Calculated properties

HISS + one-dimensional multiphonon theory with HSE06 coupling predicts that N on O's site next to interstitial H in beta-Ga2O3 in C2/m (on the O site with 3 Ga neighbours at a mean 1.87 Å, net spin 1 μB at charge +1 and 0 μB at charge 0, in a metastable form at charge 0) (remark: one charge is never the lowest (negative U); other routes probably dominate; such values missed their lab check badly, and real capture can be far faster) has a direct multiphonon capture cross-section at 300 K (electron capture at charge +1) of 3.2e-18 cm².

HSE06 + one-dimensional multiphonon theory gives selenium substituting for oxygen in bixbyite indium sesquioxide in Ia-3 (net spin 1 μB at charge +1 and 0 μB at charge 0) (remark: one charge is never the lowest (negative U); the host also self-traps holes; from an extrapolated curve; depends on where the coupling is taken; such values missed their lab check badly, and real capture can be far faster) a direct multiphonon capture cross-section at 300 K (hole capture at charge 0) of 1.4e-16 cm², a direct multiphonon capture cross-section at 150 K (hole capture at charge 0) of 1e-16 cm², a direct multiphonon capture cross-section at 450 K (hole capture at charge 0) of 2e-16 cm², a direct multiphonon capture coefficient at 300 K (hole capture at charge 0) of 7.5e-10 cm³/s and an activation energy of the capture cross-section near 300 K (hole capture at charge 0) of 0.02 eV.